We ran r2SCAN meta-GGA on YCoSi2 (Cmcm) (remark: not checked against measurements) and found that its share of the projected density of states at the Fermi level (Si s orbitals) is 3 %, its share of the projected density of states at the Fermi level (Si p orbitals) is 23 % and its share of the projected density of states at the Fermi level (Si d orbitals) is 2 %.